Simulation summary

MACE-MPA-0 (machine-learned potential) predicts that ordered Cs0.5K0.5O [C2/c, no. 15] has a formation energy per atom of -1.1 eV per atom.
DFT-PBEsol gives ordered MgAs0.5P3.5 [P1, no. 1] (under biaxial strain of -2% in the (001) plane) a V/N of 19 Å^3/atom.
MS2 gives NaBaBi [F-43m, no. 216] (remark: doubtful) a harmonic mean of the directional hole effective masses of 0.985 m_e.
SevenNet-0 (machine-learned potential) gives Au3Zn2 [Immm, no. 71] (in the Au3Cu2 lattice) (remark: doubtful: it relaxed to a cell whose proportions differ from the given one's by over 8%; without LO-TO splitting) a top zone-centre optical mode of 163 cm-1.
DFT-PBEsol gives Ca4Po3Te [Pm-3m] (+1.2% biaxial strain in the (001) plane) a minimum optical phonon frequency ω_min at the Γ point (imaginary modes negative) of 38.55 cm-1.
DFT (LDA) gives Zn2STe [P3m1] a V/N of 23 Å^3/atom.
r2SCAN+rVV10 predicts that MoSn3S7Se [P3m1, no. 156] has a calculated density of 4.727 g/cm³, an average nearest-neighbour interatomic distance of 2.544 Å, a lattice parameter a of 3.592 Å, a cell length c of 23.75 Å and an average nearest-neighbor distance at the 6-coordinate Mo site of 2.484 Å.
r2SCAN+rVV10+SOC gives ZnSc2In [Cmcm, no. 63] a formation energy per atom of -0.5 eV per atom.